When the reaction Si-O + NH3 → Si-NH2 + H-O of one molecule with one Si-O bond in low-k organosilicate glass (SiCOH) with a 1:3 CH3:Si ratio (Si30C10O55H30 supercell) (one site chosen for a low-lying TS, d(Si–O) = 1.63 Å, ∠Si–O–Si = 126°, 4 O on the attacked Si, 2 Si on the leaving O) is calculated with r2SCAN+rVV10 (remark: this method missed its lab check on reaction energies; the glass is a bond-switching model), the energy of reaction from the separated gas molecule and glass, negative when energetically favored is 0.23 eV.
When O2_Te defect in free-standing single-layer 2H-MoTe2 is calculated with r2SCAN+rVV10 (remark: such values missed their lab check), the (-2/-1) CTL above the VBM is 1.81 eV, the (-2/-1) CTL below the CBM is -0.64 eV and the ε(-1/-2) vs. vacuum is -3.27 eV.
We ran HSE06+rVV10 on r2SCAN+rVV10 geometries on one Cu atom on free-standing single-layer 1H-MoS2 with 2 S vacancies at nearest separation across the two faces, at +4% (tensile) biaxial strain (remark: not checked against measurements; leaving the opening costs more) and found that its penetration barrier through the sheet from the landing site is 0.92 eV.
When gaseous allyl⁺ (singlet, cation of: allyl radical) is calculated with ωB97X-D3(BJ), the bond length r(C-H) is 1.088 Å and the carbon–carbon bond length is 1.376 Å.
When Pd impurity in NiSi (nickel monosilicide) [No. 62] (rich limits from the elemental reference phases or the onset of spontaneous vacancy formation, neglecting secondary compound phases) is calculated with r2SCAN (remark: this method missed its lab check; may not be converged with the cell's size; this route is in doubt), the equilibrium activation energy Q for diffusion via Si vacancies in the Ni-rich limit, measured from its lowest-energy site is 1.99 eV and the activation energy for Si-vacancy-mediated diffusion at equilibrium under Si-rich conditions, referenced to the most stable site is 4.82 eV.
We ran ωB97X-D3(BJ) on a reaction intermediate of Pt(CH2CHCH2)2(g) + Si2H6(g) → Pt(CH2CHCH2)(SiH3)(g) + SiH3CH2CHCH2(g) (singlet spin state, its reacting bonds limited to the old platinum–carbon and the new platinum–silicon) and found that its r_Pt–C (bond cleaved in the reaction) is 2.16 Å, its MBO(Pt–C) for the bond broken during the reaction is 1.48, its bond length d_Si–Si of the cleaving bond is 3.04 Å, its Mayer bond order of the silicon–silicon bond that breaks during the reaction is 0.19, its Pt-Si internuclear distance for the bond formed in going from reactants to products is 2.34 Å and its Pt-Si Mayer bond order (bond formed by the reaction) is 0.82.
When (tert-butylimido)tris(dimethylamido)tantalum adsorbed on amorphous SiO2 with a methylated surface, used as a model of SiOCH, having 2.8 Si-CH3 and 1.4 OH per square nanometer (1.45 nm² of surface per supercell) is calculated with rev-vdW-DF2//r2SCAN+rVV10 (remark: not checked against measurements; one patch of a glass that a learned potential made; the slab may have a lower form), the E_ads of the molecule (negative = bound) is -0.90 eV.
When the reactant complex of the gas-phase protolysis SiCl4 + N2H4 → SiCl3NHNH2 + HCl (singlet) is calculated with ωB97X-D3(BJ), the H-Cl internuclear distance for the bond formed in going from reactants to products is 2.57 Å and the H-Cl Mayer bond order (bond formed by the reaction) is 0.04.
When a B atom (in B2H6; bonded to 3 H, and to Si and Ti of the surface) of reacted B2H6 (rearranged) on clean C54-TiSi2(001) (adsorbed at an areal density of 0.64/nm²) is calculated with r2SCAN ΔSCF on r2SCAN+rVV10 geometries (remark: its lab check passed, but had no case like this; the thin slab distorts; the surface is metastable, as it has a lower form; other products may be lower), the B 1s binding energy (referenced to the Fermi level, calibrated to one measured line) is 188.79 eV.
When an O atom (bonded to 3 In and 1 Zn; 3.93 Å from the defect) at interstitial H (charge -1; as H on metal; nearest metals Zn at 1.7 Å, In at 1.9 Å, Zn at 2.3 Å, In at 2.7 Å and In at 3.3 Å) in amorphous phase of In-Ga-Zn-O with 3:1:1 cation stoichiometry is calculated with LAK on r2SCAN geometries (remark: such values missed their lab check; a learned potential made the glass; usually not the lowest form at this charge; includes a lasting rearrangement of the glass), the oxygen-17 quadrupolar coupling C_Q is 2.18 MHz.
When a single H atom inserted into amorphous Ta50N32O18 (in one cell, at the highest saddle of the easiest endless path, with nearby atoms Ta 1.75, Ta 1.77, N 1.89 Å away, without zero-point energy) is calculated with r2SCAN (remark: not checked against measurements; for H in metallic glasses such barriers are mostly above the measured ones; a learned potential made the glass), the overall activation barrier per atom for permeation from H2 in the gas phase is 0.52 eV and the diffusion barrier is 1.24 eV.
When aqueous-phase scission of the silicon–oxygen bond in SiF3-OSiF3 (a molecular model for SiO2) by HF (3 added explicit waters, c(etchant) = 1 mol/L, along the associative path) is calculated with ωB97M-V/C-PCM//B3LYP-D4 (remark: this method missed its lab check; the change with temperature is unreliable), the log10 k (Eyring, per bond, k in s⁻¹, 80 °C, 1 M etchant) is 7.1.
We ran ωB97M-V//ωB97X-D3(BJ) on the gas-phase dissociation TiCl3(NEt2) → TiCl2(NEt2) + Cl (remark: not checked against measurements) and found that its energy required to break the bond at T = 0 K is 3.99 eV.
We ran CCSD(T)//ωB97X-D3(BJ) on gaseous Ni(OMe) (name: methoxonickel) (remark: not checked against measurements; a ground state's spin is unsure; an electronic state is unsure; spin-contaminated; not a one-electron transition, so may not be a spectrum's first strong band) and found that its vertical electron detachment energy of the anion is 1.41 eV.
When a niobium atom occupying an indium lattice site in bixbyite indium(III) oxide (indium site of C2 point symmetry, defect with charge +2 e) is calculated with PBEsol, the on-site spring constant k_min of niobium in the most compliant direction is 25.3 eV/Å², the intermediate principal value of the onsite force-constant tensor Φii of the niobium atom is 27.8 eV/Å² and the on-site IFC of Nb (stiffest axis) is 29.5 eV/Å².
We ran r2SCAN+rVV10 on rev-vdW-DF2 geometries on an ordered monolayer of the thiol C18H38S (R-SH → RS* + H*, R = octadecyl, H* on a surface anion) on bare rutile TiO2(110) (packing density 2.61 molecules/nm², 1 per supercell) (remark: not checked against measurements; sensitive to the slab's thickness) and found that its energy of reaction per attached molecule starting from the unfunctionalised substrate and the gas (negative if downhill) is -2.47 eV.
When the gas-phase dissociative electron attachment e⁻ + MoMeCl5 → MoCl5 + CH3⁻ is calculated with ωB97M-V//ωB97X-D3(BJ) (remark: not checked against measurements), the minimum energy thermochemically required for the reaction at 0 K is 0.27 eV.
We ran LDA on perovskite-phase SrTiO3 with La occupying 2 of the Sr sites and Al occupying 2 of the Ti sites in 8 formula units (one quasi-random cell, stress-free, space group Amm2, pseudocubic axes a ≤ b ≤ c) (remark: not checked against measurements; functionals disagree on whether it's polar; omits the quantum motion that keeps real SrTiO3 non-polar; includes local shifts around the defects) and found that its mean Ti polar displacement ⟨ua⟩ is 0.000 Å, its mean Ti polar displacement ⟨ub⟩ is 0.005 Å, its mean Ti polar displacement along the c axis is 0.005 Å and its ionic contribution to the polarization based on formal charges is 0.9 μC/cm².
We ran rev-vdW-DF2 on an ordered monolayer of the thiol C7H8S (R-SH → RS* + ½ H2, R = benzyl) on clean gold (111) surface (packing density 4.58 molecules/nm², 2 per supercell) (remark: this kind of calculation missed its lab check; without the metal adatoms that real thiolates bind; without the herringbone reconstruction) and found that its molecular layer thickness, taken as the vertical distance from the uncoated surface's top atom to the layer's top atom, H not counted is 7.2 Å.
When the elementary step Ni(CH3)Cl* → NiCl* + CH3* on NiAl(110) with mixed Al/Ni termination is calculated with harmonic transition-state theory on rev-vdW-DF2 (remark: this method missed its lab check on barriers), the log10 of the forward rate constant in s⁻¹ at 200 °C is 6.1, the log10 of the forward rate constant in s⁻¹ at 300 °C is 7.2, the log10 of the forward rate constant in s⁻¹ at 400 °C is 8.0 and the 300 °C reverse rate constant per site at unit coverages, log10(k/s⁻¹) is 10.9.
When a C atom (bonded to 3 H and C; one of 3 alike) of intact adsorbed tBuOH on amorphous Al2O3 with 7.2 OH groups/nm² (adsorbed at an areal density of 0.90/nm²) is calculated with PBEsol ΔSCF on r2SCAN+rVV10 geometries (remark: one small patch, and a learned potential made the glass; the surface is metastable, as it has a lower form), the EB(C 1s) (adsorbate-free surface E_vac = 0, calibrated to one experimental line) is 290.68 eV.
We ran a collision-limit estimate on ωB97M-V//PBE0-D3(BJ) on the gas-phase reaction NHI2 → NHI + I (remark: not checked against measurements) and found that its upper bound on log10(k∞/s⁻¹) at 200 °C is 2.3, its upper bound on log10(k∞/s⁻¹) at 300 °C is 4.8 and its upper bound on log10(k∞/s⁻¹) at 400 °C is 6.5.
We ran r2SCAN on an O atom (bonded to 1 Ga and 2 Zn at 1.84 to 1.98 Å) in amorphous-phase InGaZnO4 (pristine, quenched model 4) (remark: such values missed their lab check; a learned potential made the glass) and found that its oxygen-17 quadrupolar coupling C_Q is 4.12 MHz and its ηQ is 0.39.
We ran PBEsol with a finer k-mesh on r2SCAN+rVV10 geometries on a wurtzite-phase Al0.67Sc0.33N (0001) layer between two grounded Ti-terminated TiN (111) contacts (8 cation planes thick, ordered alloy with zigzag chains of the rarer cation, rock-salt TiN strained to fit the film, abrupt single-domain model, with 1 N added for each outermost cation at its top interface, polarized away from the top interface) (remark: the same calculation in HSE06 missed its lab check; the electrode is strained by up to 5.6%; an electrode reconstructed) and found that its Schottky barrier for electrons ΦBn (P away from the contact) is 1.80 eV, its electron Schottky barrier height with polarization pointing toward the interface is 1.34 eV, its Φp (P pointing away from the interface) is 0.95 eV and its hole SBH at the interface on the head side of the polarization vector is 1.41 eV.
When an O atom (bonded to 2 In and 1 Zn; to 1 In, 1 Ga and 1 Zn without the defect; 2.95 Å from the defect) at an O vacancy holding two H (charge +2; as one H on metal and a hydroxyl; the missing O was bonded to 4 In; nearest metals In at 2.0 Å, In at 2.2 Å, In at 2.3 Å, In at 2.5 Å and Ga at 3.5 Å) in amorphous In-Ga-Zn oxide (In:Ga:Zn = 3:1:2) is calculated with r2SCAN (remark: not checked against measurements; a learned potential made the glass; includes a lasting rearrangement of the glass; without the cell's charged background, about 0.2 eV higher per unit of positive charge; with the core hole its sign may differ), the initial-state ΔBE(O 1s) vs. the O mean in the defect-free film is -0.04 eV and the initial-state O 1s core-level shift (CLS) from the same atom's binding energy in the pristine structure is 0.12 eV.
We ran r2SCAN on an O atom (bonded to 1 In, 1 Ga and 1 Zn at 1.82 to 2.12 Å) in amorphous In-Ga-Zn oxide (In:Ga:Zn = 5:1:6) (defect-free, quenched sample 4) (remark: such values missed their lab check; a learned potential made the glass) and found that its oxygen-17 quadrupolar coupling C_Q is 4.89 MHz and its ηQ is 0.23.
When a chromium atom occupying a silicon lattice site in sinoite (disilicon dinitride oxide) is calculated with HSE06 (remark: less sure for a partly filled d or f shell; the host's gap may be too narrow; this method missed its lab check), the (0/+1) CTL above the VBM is 0.79 eV, the (0/+1) CTL below the CBM is 5.81 eV, the (-1/0) CTL above the VBM is 3.31 eV, the (-1/0) CTL below the CBM is 3.29 eV, the (-2/-1) CTL above the VBM is 5.09 eV and the (-2/-1) CTL below the CBM is 1.51 eV.
We ran CCSD(T)//ωB97X-D3(BJ) on the vapor-phase conversion of Rh(CH2CHCH2)(CO) into RhH(CH2CHCH2)Cl(CO) via HCl oxidative addition (remark: the same calculation in ωB97M-V missed its lab check on transition metals' reaction enthalpies) and found that its molar reaction enthalpy ΔrH at T = 298 K is -101.2 kJ/mol.
We ran B3LYP-D4/C-PCM on the reaction intermediate for cleavage of the Si–N bond in Si(NH2)3-NHCH3 (SiCN cluster model) by HF in aqueous solution (3 further explicit waters, etchant at 1 mol/L, associative path; at this point: adduct) and found that its internuclear distance of the scissile Si–N bond to the leaving group is 2.044 Å, its Si–F bond distance (new bond) is 1.714 Å and its bond angle between the newly attached and departing groups is 179 °.
When an In atom (with a share of the trapped electrons; neighbours O at 2.11, 2.23, 2.25 and 2.27 Å; nearest metal In at 2.83 Å; 3.62 Å from the defect) at interstitial H (charge -1; as a hydroxyl; nearest metals Ga at 2.4 Å, In at 2.8 Å, In at 3.0 Å, In at 3.1 Å and In at 3.1 Å) in amorphous phase of In-Ga-Zn-O with 10:1:1 cation stoichiometry is calculated with r2SCAN (remark: such values missed their lab check, which had only other elements; a learned potential made the glass; metals trap two of the electrons, and in HSE06 such forms are almost never as stable as charge +1; includes a lasting rearrangement of the glass; the sign means little, as η is near 1), the C_Q(¹¹⁵In) is 161 MHz and the ηQ is 0.92.
We ran r2SCAN on an O vacancy with added N near the interface of amorphous Al2O3 on amorphous InGaZnO4 (1.5 Å into the amorphous InGaZnO4 from interface 1) (remark: one site in one model; a nearby site is lower; a lower state of another sort isn't counted; a lower structure may be missing; not checked against measurements) and found that its binding energy with respect to atomic N (positive = exothermic binding), q = +2 → +2 is 2.60 eV and its nitrogen binding energy (positive when bound, relative to the free atom) for a midgap Fermi level in amorphous InGaZnO4 is 2.60 eV.
When the aqueous cleavage of the Si-O bond of Si(OH)3-OPO(OH)2 (a cluster model of phosphosilicate glass) by F⁻ (3 further explicit waters, etchant at 1 mol/L, associative path) is calculated with LC-ωPBE-D3(BJ)/SMD//B3LYP-D4 (remark: this method missed its lab check), the effective activation Gibbs energy at 25 °C (maximum rise above the lowest preceding minimum, reactants included) is 29.8 kJ/mol and the log10 k (Eyring, per bond, k in s⁻¹, 25 °C, 1 M etchant) is 7.6.